Relaxed structures from a DFT study of these cases:
- an O vacancy with added H near the interface of Al2SiO5 on GaN(0001)
- an O vacancy near the interface of Al2SiO5 on GaN(0001)

They can include metastable forms and reference structures, such as a clean host or a free molecule. Learned potentials proposed many of the starting structures, and made any amorphous part.

A periodic cell (Al30Ga75H5N75O75Si15, charge +3), relaxed in r2SCAN:
275
Lattice="11.4785 0 0 -0.4415 11.47 0 0.5053 -0.5656 23.5528" pbc="T T T"
N 3.589 0.926 0.048
N 7.252 8.617 0.014
N 1.002 10.141 0.049
N 0.47 1.67 0.063
N 2.703 3.957 0.097
N 8.078 5.558 0.067
N 10.297 7.847 0.054
N 9.388 10.882 0.069
N 4.964 6.276 0.32
Ga 8.469 0.742 0.484
Ga 5.388 1.487 0.507
Ga 7.573 3.735 0.555
Ga 4.487 4.454 0.65
Ga 1.43 5.294 0.648
Ga 9.886 6.011 0.623
Ga 6.758 6.858 0.64
Ga 3.596 7.574 0.589
Ga 5.878 9.851 0.576
Ga 2.812 10.575 0.625
Ga 2.239 2.185 0.708
Ga 10.688 3.008 0.651
Ga 0.59 8.338 0.669
Ga 8.953 9.093 0.714
Ga -0.328 11.387 0.724
N 8.476 0.692 2.473
N 5.403 1.443 2.489
N 7.601 3.742 2.521
N 5.861 9.882 2.538
N 2.294 2.189 2.632
N 10.693 2.98 2.597
N 4.511 4.485 2.613
N 1.433 5.29 2.598
N 9.831 6.039 2.575
N 6.738 6.814 2.607
N 3.624 7.566 2.58
N 0.568 8.33 2.599
N 8.954 9.1 2.633
N 2.764 10.617 2.577
N -0.34 11.376 2.641
Ga 6.729 0.192 3.182
Ga 3.651 0.927 3.216
Ga 8.917 2.465 3.183
Ga 5.852 3.212 3.192
Ga 2.739 3.986 3.232
Ga 11.143 4.762 3.229
Ga 8.061 5.515 3.2
Ga 4.958 6.284 3.203
Ga 10.277 7.816 3.242
Ga 7.172 8.606 3.225
Ga 4.095 9.356 3.202
Ga 9.355 10.901 3.228
Ga 0.526 1.697 3.263
Ga 1.875 7.055 3.257
Ga 1.005 10.114 3.251
N 6.724 0.178 5.146
N 8.924 2.458 5.14
N 5.841 3.222 5.147
N 3.638 0.927 5.173
N 0.536 1.69 5.208
N 2.749 3.983 5.183
N 11.145 4.754 5.176
N 8.052 5.517 5.157
N 4.956 6.281 5.156
N 1.875 7.056 5.197
N 10.272 7.822 5.189
N 7.162 8.585 5.173
N 4.079 9.344 5.16
N 0.99 10.116 5.195
N 9.363 10.887 5.176
Ga 11.572 -0.096 5.841
Ga 8.485 0.688 5.813
Ga 5.396 1.449 5.806
Ga 2.308 2.198 5.827
Ga 10.682 2.97 5.807
Ga 7.604 3.729 5.795
Ga 4.519 4.499 5.804
Ga 1.431 5.265 5.814
Ga 9.819 6.033 5.799
Ga 6.717 6.791 5.793
Ga 3.649 7.56 5.815
Ga 0.558 8.339 5.841
Ga 8.932 9.098 5.807
Ga 5.835 9.864 5.807
Ga 2.755 10.614 5.832
N 7.605 3.72 7.747
N 9.828 6.027 7.744
N 6.712 6.776 7.742
N 11.565 -0.112 7.805
N 8.493 0.681 7.765
N 5.386 1.456 7.757
N 2.301 2.19 7.79
N 10.684 2.963 7.759
N 4.516 4.493 7.759
N 1.438 5.262 7.758
N 3.652 7.545 7.758
N 0.574 8.345 7.792
N 8.932 9.084 7.758
N 5.83 9.853 7.761
N 2.748 10.603 7.793
Ga 6.717 0.182 8.367
Ga 3.638 0.911 8.419
Ga 0.518 1.682 8.401
Ga 8.927 2.463 8.423
Ga 5.843 3.236 8.418
Ga 2.757 3.987 8.401
Ga 11.153 4.743 8.369
Ga 8.053 5.509 8.357
Ga 4.954 6.267 8.428
Ga 1.895 7.044 8.404
Ga 10.279 7.818 8.374
Ga 7.163 8.558 8.373
Ga 4.066 9.313 8.434
Ga 9.346 10.858 8.437
Ga 0.992 10.125 8.486
N 6.696 0.199 10.299
N 11.168 4.737 10.32
N 8.075 5.513 10.285
N 1.905 7.038 10.335
N 10.315 7.81 10.312
N 7.148 8.535 10.312
N 3.625 0.904 10.383
N 0.491 1.673 10.363
N 8.933 2.467 10.394
N 5.842 3.248 10.38
N 2.743 3.983 10.365
N 4.952 6.241 10.393
N 4.059 9.282 10.386
N 9.297 10.843 10.414
N 0.979 10.155 10.506
Ga 9.842 6.033 10.837
Ga 5.385 1.452 10.944
Ga 2.27 2.187 10.884
Ga 6.728 6.75 10.931
Ga 5.837 9.846 10.864
Ga 11.477 -0.083 11.046
Ga 8.421 0.692 10.995
Ga 10.693 2.987 10.982
Ga 7.614 3.767 11.038
Ga 4.495 4.485 11.049
Ga 1.44 5.282 10.954
Ga 0.592 8.306 10.961
Ga 8.91 9.008 11.01
Ga 3.645 7.509 11.131
Ga 2.813 10.586 11.126
H 8.998 8.668 12.499
H 7.688 3.891 12.609
O 5.999 10.184 12.616
O 9.874 5.773 12.716
O 5.317 1.628 12.834
O 2.173 2.087 12.751
O 6.881 6.421 12.76
O 0.997 8.153 12.777
O 11.049 0.361 12.902
O 8.234 0.901 12.893
O 11.063 3.155 12.89
O 4.173 4.114 12.91
O 1.221 5.431 12.852
O 3.598 7.076 12.916
O 3.323 10.474 12.896
Al 0.564 1.769 13.52
Al 11.181 4.825 13.475
Al 3.775 2.244 13.603
Al 8.344 5.744 13.582
Al 6.736 1.244 13.812
Al 2.147 6.67 13.775
Al 9.521 0.118 13.896
Si 6.445 9.94 14.091
O 8.102 10.028 14.091
Si 0.564 8.812 14.194
Si 4.253 4.747 14.434
Al 6.31 7.027 14.39
O 10.501 8.949 14.436
Si 2.86 10.812 14.384
O 1.347 10.191 14.451
O 3.385 0.912 14.685
O 8.121 7.139 14.708
O 8.699 4.539 14.793
O 5.879 8.635 14.797
O 5.515 5.584 14.885
O 6.413 -0.195 14.959
O 7.04 2.437 14.985
Al 8.899 8.684 14.959
O 4.041 3.245 15.128
O 2.913 5.496 15.06
O 1.12 7.521 15.098
O 0.685 1.678 15.197
O 11.178 5.207 15.253
O 9.603 0.702 15.481
O 3.59 10.309 15.837
Si 9.72 4.736 15.972
Si 6.656 2.481 16.513
Al 0.085 6.721 16.458
O 8.753 9.293 16.517
Al 5.59 -0.323 16.627
Al 1.032 0.788 16.576
Al 3.55 2.396 16.717
O 5.294 1.536 16.777
O 10.041 3.331 16.77
O 1.753 3.482 16.89
Al 2.744 5.03 16.896
O 9.678 6.096 16.913
O 0.745 10.543 16.866
Al 9.461 1.394 17.009
O 6.583 3.938 17.136
O 2.654 0.965 17.309
O 1.462 6.156 17.423
Al 2.647 10.636 17.398
O 7.736 1.665 17.506
O 3.892 6.655 17.52
O 6.753 6.847 17.48
O 11.151 8.107 17.451
Al 11.678 3.236 17.61
O 3.961 3.889 17.717
O 6.531 10.232 17.678
O 11.277 1.395 17.861
Si 8.138 9.764 17.877
Si 0.376 9.407 17.985
Al 8.424 6.774 18.159
Si 5.35 6.991 18.237
O 2.021 9.052 18.199
O 4.205 10.852 18.203
O 9.317 -0.224 18.298
Al 2.443 7.32 18.399
Al 5.526 4.092 18.489
O 8.33 8.466 18.855
O 11.267 4.168 19.014
O 5.034 8.332 19.077
Al 5.435 10.082 19.173
O 11.214 10.205 19.201
Al 10.742 0.177 19.262
O 8.768 5.351 19.251
O 5.441 5.678 19.308
Al 7.508 1.812 19.387
O 9.149 2.59 19.427
O 6.18 2.943 19.641
Si 9.755 4.143 19.606
O 7.077 0.158 19.998
O 2.229 6.924 20.021
O 10.68 0.939 20.902
Al 5.658 5.995 21.038
O 5.37 9.991 21.036
O 10.165 3.872 21.234
O 1.758 -0.364 21.303
O 7.648 2.14 21.337
O 1.412 2.579 21.315
O 2.383 4.711 21.329
O 9.432 7.286 21.282
O 6.38 7.538 21.299
O 8.059 9.88 21.323
O 4.587 2.461 21.422
O 0.261 8.655 21.435
O 2.942 9.021 21.387
Al 9.44 2.204 21.513
Si 6.161 2.95 21.548
O 0.398 6.06 21.466
Si 2.434 6.341 21.503
Si 6.756 10.803 21.462
Al 0.495 4.24 21.6
O 6.353 4.568 21.636
O 4.116 6.659 21.578
Al 7.978 8.157 21.647
Al 4.61 8.47 21.638
Al 0.83 0.996 21.757
Al 3.065 3.167 21.798
Si 1.535 9.604 21.826
Si 10.916 7.322 21.852
H 4.043 0.373 22.58
H 8.576 5.032 22.599
H 9.905 10.244 22.602
N 7.18 -0.334 23.237
N 9.467 1.957 23.413
N 6.303 2.698 23.443
N 2.335 6.527 23.39
N 11.701 4.181 23.52
N 4.644 8.752 23.541

A periodic cell (Al30Ga75H5N75O75Si15, charge +3), relaxed in r2SCAN:
275
Lattice="11.4785 0 0 -0.4415 11.47 0 0.5053 -0.5656 23.5528" pbc="T T T"
N 3.576 0.948 0.047
N 4.96 6.314 0.009
N 0.993 10.16 0.044
N 0.455 1.688 0.07
N 2.686 3.985 0.082
N 8.051 5.578 0.104
N 10.28 7.863 0.066
N 7.242 8.63 0.088
N 9.375 10.892 0.096
Ga 8.451 0.745 0.508
Ga 5.372 1.516 0.502
Ga 10.671 3.033 0.644
Ga 7.554 3.754 0.564
Ga 4.487 4.54 0.596
Ga 1.412 5.33 0.612
Ga 9.863 6.025 0.621
Ga 3.614 7.561 0.558
Ga 0.594 8.344 0.647
Ga 5.846 9.859 0.586
Ga 2.803 10.587 0.617
Ga 2.23 2.219 0.698
Ga 6.688 6.855 0.666
Ga -0.337 11.401 0.728
Ga 8.946 9.103 0.751
N 8.455 0.705 2.497
N 5.382 1.463 2.492
N 7.58 3.755 2.538
N 2.274 2.21 2.63
N 10.668 2.997 2.602
N 4.494 4.514 2.573
N 1.41 5.311 2.583
N 9.809 6.054 2.587
N 6.708 6.826 2.622
N 3.601 7.577 2.556
N 0.55 8.348 2.593
N 5.833 9.899 2.557
N 2.74 10.637 2.578
N 8.937 9.117 2.671
N -0.361 11.395 2.651
Ga 6.7 0.209 3.181
Ga 3.629 0.945 3.204
Ga 8.893 2.481 3.187
Ga 5.815 3.241 3.175
Ga 2.728 4.015 3.196
Ga 11.128 4.779 3.217
Ga 8.034 5.537 3.196
Ga 4.927 6.302 3.185
Ga 1.863 7.074 3.235
Ga 10.267 7.829 3.235
Ga 7.144 8.613 3.222
Ga 4.062 9.358 3.185
Ga 0.984 10.129 3.242
Ga 9.334 10.921 3.239
Ga 0.508 1.719 3.254
N 6.699 0.199 5.157
N 3.613 0.944 5.177
N 0.51 1.707 5.215
N 8.898 2.468 5.164
N 5.814 3.234 5.153
N 2.72 3.999 5.171
N 11.12 4.763 5.182
N 8.031 5.529 5.175
N 4.927 6.295 5.163
N 1.844 7.069 5.197
N 10.254 7.836 5.195
N 7.137 8.606 5.194
N 4.046 9.362 5.161
N 0.962 10.132 5.204
N 9.336 10.912 5.2
Ga 11.548 -0.077 5.837
Ga 8.451 0.701 5.828
Ga 5.37 1.459 5.8
Ga 2.284 2.216 5.806
Ga 10.658 2.982 5.802
Ga 7.577 3.74 5.779
Ga 4.486 4.506 5.769
Ga 1.407 5.276 5.796
Ga 9.804 6.048 5.779
Ga 6.692 6.805 5.762
Ga 3.617 7.579 5.783
Ga 0.536 8.352 5.83
Ga 8.918 9.113 5.786
Ga 5.8 9.889 5.781
Ga 2.728 10.633 5.818
N 9.812 6.049 7.75
N 11.531 -0.092 7.824
N 8.443 0.691 7.82
N 5.353 1.458 7.777
N 2.267 2.202 7.79
N 10.649 2.973 7.78
N 7.574 3.736 7.768
N 4.477 4.493 7.752
N 1.403 5.271 7.767
N 6.685 6.795 7.762
N 3.615 7.564 7.754
N 0.545 8.361 7.807
N 8.925 9.102 7.755
N 5.782 9.887 7.753
N 2.714 10.623 7.802
Ga 8.052 5.525 8.291
Ga 4.9 6.268 8.333
Ga 7.137 8.624 8.277
Ga 6.661 0.186 8.411
Ga 3.596 0.931 8.421
Ga 0.493 1.699 8.404
Ga 8.895 2.476 8.421
Ga 5.8 3.236 8.381
Ga 2.715 3.988 8.381
Ga 11.117 4.754 8.364
Ga 1.858 7.055 8.374
Ga 10.256 7.834 8.377
Ga 4.03 9.336 8.408
Ga 9.318 10.87 8.44
Ga 0.96 10.146 8.472
N 7.122 8.607 10.226
N 11.111 4.746 10.337
N 8.059 5.563 10.296
N 1.89 7.037 10.338
N 6.621 0.18 10.401
N 3.578 0.924 10.402
N 0.46 1.69 10.383
N 5.8 3.244 10.365
N 2.708 3.989 10.369
N 4.93 6.235 10.386
N 10.303 7.821 10.351
N 4.016 9.286 10.381
N 9.251 10.844 10.447
N 8.872 2.509 10.453
Ga 6.696 6.829 10.547
N 0.945 10.172 10.519
Ga 2.237 2.199 10.938
Ga 7.537 3.819 10.919
Ga 1.392 5.275 10.914
Ga 9.827 6.055 10.898
Ga 0.591 8.328 10.94
Ga 5.784 9.826 10.929
Ga 11.438 -0.068 11.048
Ga 8.373 0.704 10.995
Ga 5.314 1.472 11.004
Ga 10.664 2.988 11.003
Ga 4.46 4.459 11.008
Ga 3.632 7.513 11.025
Ga 8.871 9.004 11.009
Ga 2.777 10.606 11.121
H 8.745 8.437 12.44
O 7.248 4.523 12.732
O 5.891 9.436 12.694
O 2.149 2.214 12.813
O 1.117 5.471 12.804
O 9.778 5.708 12.787
O 1.154 8.202 12.771
O 10.99 0.396 12.878
O 8.128 0.905 12.875
O 5.269 1.808 12.876
O 11.011 3.13 12.921
O 4.249 4.287 12.937
O 3.586 6.867 12.906
O 3.366 10.508 12.87
H 6.698 3.982 13.327
Al 11.142 4.787 13.482
Al 0.548 1.754 13.555
Al 1.942 6.745 13.722
Al 6.661 1.281 13.827
Al 3.7 2.477 13.786
Al 8.306 5.563 13.756
Al 9.464 0.163 13.866
Si 4.22 5.629 13.896
O 8.067 10.051 13.984
Si 0.571 8.911 14.145
O 10.489 9.063 14.122
Si 6.424 9.822 14.118
O 1.374 10.255 14.426
Si 2.901 10.872 14.361
O 5.617 5.962 14.59
O 8.049 7.126 14.562
O 3.471 0.954 14.665
Al 8.937 8.692 14.729
O 6.355 -0.218 14.788
O 2.922 5.688 14.908
O 7.007 2.511 14.952
O 8.699 4.509 15.046
O 0.985 7.576 15.056
O 0.655 1.493 15.199
O 11.233 5.134 15.246
O 6.041 8.763 15.253
O 9.48 0.761 15.438
O 3.634 3.324 15.367
Al 6.501 7.126 15.545
O 3.624 10.296 15.772
Si 9.854 4.685 16.092
O 8.826 9.163 16.352
Si 6.745 2.506 16.523
Al 2.711 4.584 16.525
Al 0.194 6.687 16.483
Al 5.241 11.023 16.549
Al 1.201 0.974 16.701
O 5.452 1.453 16.733
Al 3.817 2.271 16.81
O 10.11 3.326 16.94
O 9.823 6.098 16.949
O 0.841 10.63 16.931
Al 9.547 1.324 17.025
O 1.559 3.261 16.992
O 6.513 3.955 17.122
O 1.653 5.994 17.216
O 6.83 6.857 17.306
O 2.84 0.931 17.384
O 11.279 8.089 17.442
Al 2.74 10.585 17.378
O 7.846 1.722 17.5
O 4.121 6.888 17.493
O 6.67 10.264 17.547
Si 8.242 9.731 17.712
O 3.919 3.813 17.798
Al 11.634 3.194 17.926
O 11.313 1.364 17.982
Si 0.501 9.404 17.977
O 2.129 8.983 18.106
O 4.334 10.753 18.125
O 9.448 -0.293 18.169
Al 8.585 6.782 18.184
Al 2.545 7.189 18.263
Si 5.471 7.013 18.367
Al 5.499 4.116 18.552
O 8.43 8.465 18.723
O 5.427 8.396 19.147
O 8.793 5.373 19.242
Al 5.609 10.147 19.159
O 11.286 10.124 19.214
Al 10.793 0.078 19.294
O 11.272 4.189 19.286
O 5.602 5.706 19.33
Al 7.517 1.776 19.38
O 9.128 2.614 19.509
O 6.155 2.835 19.567
Si 9.693 4.161 19.749
O 7.167 0.063 19.899
O 2.142 6.886 19.883
O 10.658 0.9 20.907
O 5.338 10.075 21.052
O 1.748 -0.348 21.301
O 7.599 1.968 21.329
O 1.38 2.59 21.3
O 2.329 4.739 21.297
O 9.387 7.317 21.295
O 2.904 8.999 21.346
O 8.039 9.862 21.342
O 4.581 2.573 21.402
O 10.043 3.883 21.362
O 0.335 6.089 21.44
Si 2.418 6.38 21.396
O 4.069 6.705 21.421
O 6.345 7.544 21.425
Al 9.396 2.161 21.541
Si 6.188 2.937 21.53
O 6.607 4.491 21.452
O 0.222 8.683 21.458
Si 6.755 10.816 21.48
Al 0.45 4.272 21.554
Al 5.672 5.933 21.598
Al 4.613 8.49 21.595
Al 7.937 8.156 21.749
Al 0.817 1.008 21.769
Al 3.03 3.212 21.783
Si 1.519 9.612 21.819
Si 10.877 7.347 21.863
H 4.029 0.384 22.579
H 8.529 5.028 22.637
H 9.887 10.243 22.631
N 7.172 -0.323 23.255
N 2.329 6.549 23.343
N 9.442 1.954 23.434
N 6.295 2.721 23.424
N 11.681 4.202 23.507
N 4.62 8.771 23.523

A periodic cell (Al30Ga75H5N75O75Si15, charge +3), relaxed in r2SCAN:
275
Lattice="11.4785 0 0 -0.4415 11.47 0 0.5053 -0.5656 23.5528" pbc="T T T"
N 3.583 0.944 0.05
N 4.965 6.311 0.011
N 0.997 10.157 0.042
N 0.465 1.684 0.075
N 2.693 3.982 0.091
N 8.061 5.574 0.1
N 10.284 7.863 0.065
N 7.246 8.629 0.082
N 9.38 10.891 0.09
Ga 8.458 0.745 0.504
Ga 5.378 1.515 0.508
Ga 7.562 3.751 0.565
Ga 4.496 4.536 0.599
Ga 1.425 5.329 0.625
Ga 9.868 6.027 0.627
Ga 3.621 7.558 0.559
Ga 5.847 9.854 0.585
Ga 2.81 10.58 0.615
Ga 2.241 2.214 0.701
Ga 10.679 3.026 0.652
Ga 6.695 6.852 0.66
Ga 0.598 8.342 0.65
Ga 8.949 9.102 0.746
Ga -0.331 11.396 0.727
N 8.466 0.694 2.495
N 5.393 1.452 2.496
N 7.592 3.743 2.539
N 2.288 2.199 2.632
N 10.681 2.984 2.607
N 4.507 4.503 2.574
N 1.425 5.302 2.591
N 9.82 6.045 2.589
N 6.72 6.815 2.616
N 3.612 7.568 2.557
N 0.561 8.338 2.595
N 5.842 9.886 2.553
N 2.752 10.624 2.578
N -0.35 11.382 2.65
N 8.947 9.107 2.664
Ga 6.711 0.193 3.179
Ga 3.641 0.931 3.205
Ga 8.904 2.467 3.185
Ga 5.827 3.229 3.177
Ga 2.744 4.003 3.199
Ga 11.142 4.77 3.213
Ga 8.044 5.525 3.194
Ga 4.939 6.292 3.182
Ga 1.878 7.066 3.24
Ga 10.277 7.822 3.235
Ga 7.155 8.602 3.218
Ga 4.075 9.346 3.191
Ga 0.997 10.118 3.243
Ga 9.346 10.907 3.236
Ga 0.523 1.704 3.252
N 6.712 0.171 5.157
N 3.629 0.922 5.178
N 0.532 1.684 5.211
N 8.914 2.445 5.165
N 5.829 3.214 5.158
N 2.739 3.98 5.172
N 11.141 4.746 5.175
N 8.047 5.508 5.171
N 4.941 6.278 5.154
N 1.864 7.053 5.2
N 10.268 7.823 5.193
N 7.152 8.587 5.184
N 4.066 9.342 5.168
N 0.98 10.114 5.204
N 9.354 10.886 5.197
Ga 11.564 -0.1 5.835
Ga 8.465 0.668 5.815
Ga 5.387 1.432 5.795
Ga 2.305 2.197 5.806
Ga 10.684 2.963 5.782
Ga 7.593 3.719 5.771
Ga 4.503 4.497 5.77
Ga 1.428 5.26 5.793
Ga 9.824 6.031 5.766
Ga 6.704 6.79 5.756
Ga 3.638 7.557 5.796
Ga 0.553 8.335 5.829
Ga 8.924 9.089 5.794
Ga 5.822 9.859 5.798
Ga 2.747 10.611 5.822
N 9.841 6.026 7.73
N 6.702 6.768 7.729
N 11.548 -0.119 7.823
N 8.459 0.643 7.803
N 5.375 1.419 7.775
N 2.295 2.181 7.79
N 10.687 2.946 7.757
N 7.596 3.7 7.778
N 4.498 4.482 7.752
N 1.428 5.25 7.763
N 3.644 7.534 7.765
N 0.568 8.338 7.804
N 8.927 9.067 7.763
N 5.813 9.843 7.775
N 2.736 10.596 7.806
Ga 5.795 3.202 8.343
Ga 11.143 4.73 8.343
Ga 8.068 5.525 8.254
Ga 7.15 8.556 8.34
Ga 6.682 0.145 8.419
Ga 3.616 0.902 8.422
Ga 0.523 1.67 8.396
Ga 8.943 2.417 8.352
Ga 2.74 3.971 8.383
Ga 4.948 6.254 8.378
Ga 1.883 7.033 8.374
Ga 10.275 7.813 8.364
Ga 4.053 9.308 8.419
Ga 9.334 10.83 8.44
Ga 0.98 10.121 8.471
N 8.107 5.504 10.226
N 11.148 4.713 10.314
N 1.903 7.017 10.342
N 10.317 7.798 10.331
N 7.14 8.509 10.284
N 6.64 0.136 10.413
N 3.604 0.901 10.4
N 0.492 1.662 10.376
N 8.933 2.43 10.395
N 5.814 3.212 10.366
N 2.741 3.969 10.372
N 4.967 6.215 10.393
N 4.036 9.261 10.395
N 9.268 10.808 10.445
N 0.964 10.151 10.519
Ga 7.599 3.736 10.588
Ga 9.858 6.022 10.839
Ga 6.755 6.73 10.832
Ga 2.267 2.179 10.932
Ga 1.418 5.251 10.915
Ga 0.598 8.307 10.933
Ga 5.816 9.767 10.95
Ga 11.453 -0.091 11.043
Ga 8.391 0.658 10.999
Ga 5.335 1.432 11.024
Ga 10.699 2.963 10.979
Ga 4.487 4.457 11.023
Ga 3.653 7.479 11.017
Ga 8.889 8.967 11.023
Ga 2.798 10.583 11.122
H 8.821 8.463 12.482
O 7.018 5.988 12.612
O 9.836 5.781 12.739
O 5.902 9.419 12.731
O 2.163 2.229 12.805
O 1.121 5.458 12.801
O 1.103 8.205 12.78
O 10.986 0.415 12.861
O 8.135 0.949 12.869
O 5.267 1.821 12.879
O 11.006 3.137 12.899
O 3.548 6.872 12.924
O 3.392 10.542 12.871
O 4.263 4.319 12.961
H 6.289 6.131 13.269
Al 0.557 1.766 13.528
Al 11.131 4.792 13.465
Al 8.402 5.929 13.725
Al 1.892 6.764 13.72
Al 6.676 1.351 13.835
Al 3.715 2.502 13.786
Al 9.467 0.215 13.87
Si 4.147 5.64 13.939
O 8.061 10.108 14.012
Si 6.418 9.872 14.143
Si 0.558 8.942 14.158
O 10.483 9.138 14.179
O 1.384 10.279 14.397
Si 2.907 10.902 14.356
O 3.467 0.985 14.676
O 5.514 6.097 14.655
O 6.336 -0.163 14.787
O 8.092 7.298 14.784
O 8.64 4.652 14.87
O 2.847 5.694 14.927
Al 8.958 8.855 14.88
O 7.053 2.521 15.002
O 0.955 7.601 15.069
O 0.645 1.496 15.167
O 11.166 5.174 15.227
O 6.026 8.859 15.323
O 3.641 3.361 15.362
O 9.479 0.778 15.454
Al 6.466 7.219 15.636
O 3.604 10.315 15.774
Si 9.738 4.727 16.009
Si 6.698 2.521 16.545
Al 2.679 4.605 16.538
Al 0.148 6.681 16.483
O 8.907 9.4 16.462
Al 5.214 11.038 16.558
Al 1.138 0.939 16.669
O 5.402 1.47 16.74
Al 3.757 2.272 16.79
O 10.006 3.345 16.828
O 1.516 3.295 16.924
O 9.729 6.1 16.931
O 0.786 10.606 16.892
Al 9.482 1.359 17.033
O 6.471 3.975 17.14
O 1.612 6.009 17.224
O 2.771 0.93 17.367
O 6.775 6.894 17.375
Al 2.696 10.588 17.37
O 7.788 1.729 17.523
O 4.08 6.895 17.511
O 11.226 8.068 17.466
O 6.626 10.282 17.611
Al 11.559 3.231 17.803
O 3.87 3.803 17.811
Si 8.21 9.809 17.817
O 11.263 1.397 17.929
Si 0.443 9.403 17.965
O 2.075 8.991 18.105
O 4.282 10.766 18.13
Al 8.546 6.794 18.218
O 9.362 -0.201 18.292
Al 2.497 7.201 18.271
Si 5.407 7.022 18.421
Al 5.451 4.112 18.569
O 8.389 8.483 18.75
O 11.217 4.234 19.152
O 5.327 8.407 19.204
Al 5.54 10.168 19.191
O 11.239 10.162 19.187
Al 10.782 0.139 19.298
O 8.756 5.394 19.275
Al 7.508 1.785 19.394
O 5.541 5.701 19.364
O 9.12 2.632 19.488
O 6.147 2.85 19.586
Si 9.691 4.179 19.719
O 7.102 0.09 19.933
O 2.138 6.888 19.896
O 10.673 0.931 20.914
O 5.314 10.083 21.083
O 1.744 -0.35 21.296
O 7.62 1.994 21.331
O 1.386 2.6 21.315
O 10.093 3.886 21.325
O 2.331 4.744 21.313
O 9.39 7.329 21.293
O 2.9 8.993 21.346
O 8.019 9.87 21.332
O 4.587 2.581 21.415
O 0.334 6.085 21.446
Si 2.42 6.384 21.408
O 4.067 6.703 21.436
O 6.349 7.539 21.416
O 0.221 8.685 21.449
Al 9.413 2.181 21.54
Si 6.197 2.947 21.531
O 6.621 4.498 21.464
Si 6.737 10.823 21.491
Al 0.464 4.276 21.603
Al 5.672 5.931 21.596
Al 4.611 8.483 21.583
Al 7.935 8.163 21.743
Al 0.829 1.014 21.774
Al 3.038 3.216 21.793
Si 1.518 9.611 21.817
Si 10.878 7.349 21.862
H 4.04 0.38 22.581
H 8.536 5.027 22.633
H 9.896 10.243 22.625
N 7.176 -0.321 23.263
N 9.453 1.958 23.433
N 6.303 2.718 23.427
N 2.331 6.547 23.351
N 11.688 4.201 23.529
N 4.624 8.764 23.519
